Formula & Space group & Theory & Formation energy from the elements [eV atom⁻¹] \\
\hline
ordered ScIn0.5Ga0.5Se3 & P-3m1, No. 164 & AM05 & -0.93 \\